DFT results

1. Ga3AlAs4 in Pmm2, orthorhombic, under biaxial strain of -1% in the (100) plane: PET-OMAD-S (machine-learned potential) (remark: without LO-TO splitting) highest phonon wavenumber at q = 0 (without LO–TO splitting) 360 cm⁻¹
2. Zn2AsBr in P3m1, trigonal: DFT-PBEsol (remark: without LO-TO splitting) highest phonon wavenumber at q = 0 (without LO–TO splitting) 259 cm⁻¹
3. B2 PdAl in Pm-3m, cubic, under biaxial strain of +0.5% in the (110) plane: DFT-PBEsol (remark: without LO-TO splitting) highest phonon wavenumber at q = 0 (without LO–TO splitting) 241 cm⁻¹
4. CsNa2CuSe2 in P4mm, tetragonal: DFT-PBEsol (remark: without LO-TO splitting) highest phonon wavenumber at q = 0 (without LO–TO splitting) 266 cm⁻¹
5. CdHgSTe in R3m, rhombohedral: PBEsol+D3 (remark: without LO-TO splitting) highest phonon wavenumber at q = 0 (without LO–TO splitting) 288 cm⁻¹
6. HfWN2 in P-3m1, trigonal: SevenNet-l3i5 (machine-learned potential) (remark: without LO-TO splitting) highest phonon wavenumber at q = 0 (without LO–TO splitting) 478 cm⁻¹
7. WMoO6 in Amm2, orthorhombic, under biaxial strain of +2% in the (001) plane: DFT-r2SCAN (remark: without LO-TO splitting) highest phonon wavenumber at q = 0 (without LO–TO splitting) 927 cm⁻¹
8. InGa2P2As in P3m1, trigonal, under an applied pressure of 2 GPa: DFT-PBEsol (remark: without LO-TO splitting) highest phonon wavenumber at q = 0 (without LO–TO splitting) 362 cm⁻¹